Computed values

A Mn substitutional on Cu (site 2 of 2) in tetragonal Co3Cu3Cd2N2 (space group P-4m2, #115) (8.33% Mn) was studied in GGA-PBE, where its D(E) averaged from about 0.4 eV below to about 0.4 eV above EF equals 0.597 states/eV per atom, its spin polarisation of the electronic states near the Fermi level equals -42.70 % and its total magnetization of the cell equals 12.36 Bohr magnetons. Within SCAN, a neutral vacancy on the Mn sublattice in cubic MnS2 (space group Pa-3, #205) (24-atom cell) is found to have a D(E) averaged from about 0.4 eV below to about 0.4 eV above EF of 0.294 states/eV per atom, a spin polarisation of the electronic states near the Fermi level of -98.88 %, a total magnetization of the cell of 8.999 Bohr magnetons and a max. atomic spin moment ms of 1.471 Bohr magnetons. Within GGA-PBE, a neutral vacancy on the C sublattice (next to 5 Ta and 1 Zr) in monoclinic ZrTa4C5 (space group C2/m, #12) (30-atom cell) is found to have a D(E) averaged from about 0.4 eV below to about 0.4 eV above EF of 0.316 states/eV per atom. Se (space group Cmmm) was studied in r²SCAN+rVV10, where its D(E) averaged from about 0.4 eV below to about 0.4 eV above EF equals 0.525 states/eV per atom. W3Pd3Si2Ge (space group P-6) was studied in GGA-PBEsol, where its D(E) averaged from about 0.4 eV below to about 0.4 eV above EF equals 0.628 states/eV per atom and its energy of mixing ΔE_mix (reference states: WPdGe and WPdSi, both in space group P-62m) equals -0.398 meV atom⁻¹. The neutral N interstitial in MAX-phase Mo2GaC (32-atom cell) was studied in GGA-PBEsol, where its D(E) averaged from about 0.4 eV below to about 0.4 eV above EF equals 0.531 states/eV per atom. PtPdTe2S2 (space group Pm) was studied in revTPSS, where its D(E) averaged from about 0.4 eV below to about 0.4 eV above EF equals 0.346 states/eV per atom. Co5NiP3 (space group Amm2) was studied in LAK, where its D(E) averaged from about 0.4 eV below to about 0.4 eV above EF equals 0.482 states/eV per atom, its spin polarisation of the electronic states near the Fermi level equals -13.75 % and its max. atomic spin moment ms equals 1.372 Bohr magnetons. Within AM05, a neutral vacancy on the C sublattice in tetragonal Si3C (space group P-4m2, #115) (under +1.2% of biaxial strain in the (001) plane, 32-atom cell) is found to have a D(E) averaged from about 0.4 eV below to about 0.4 eV above EF of 0.190 states/eV per atom. Within GGA-PBEsol, SiGe (space group Iba2) is found to have a D(E) averaged from about 0.4 eV below to about 0.4 eV above EF of 0.146 states/eV per atom. A neutral vacancy on the Mo sublattice (next to 4 Mo and 4 W) in monoclinic WMo (space group C2/m, #12) (24-atom cell) was studied in r²SCAN, where its D(E) averaged from about 0.4 eV below to about 0.4 eV above EF equals 0.539 states/eV per atom. Within r²SCAN, a neutral O interstitial in MnRhP4 (space group P2/m) (24-atom cell) (remark: doubtful) is found to have a D(E) averaged from about 0.4 eV below to about 0.4 eV above EF of 0.311 states/eV per atom. Within rSCAN, Zr4CN3 (space group Pm-3m) is found to have a D(E) averaged from about 0.4 eV below to about 0.4 eV above EF of 0.281 states/eV per atom. Within GGA-PBE, rhombohedral TiTaCN (space group R3m, #160) is found to have a D(E) averaged from about 0.4 eV below to about 0.4 eV above EF of 0.330 states/eV per atom. Within GGA-PBEsol, tetragonal SrN2 (space group I4/mmm, #139) is found to have a D(E) averaged from about 0.4 eV below to about 0.4 eV above EF of 0.517 states/eV per atom. Within DFT-LDA, rock-salt TiN (space group Fm-3m) is found to have a D(E) averaged from about 0.4 eV below to about 0.4 eV above EF of 0.418 states/eV per atom.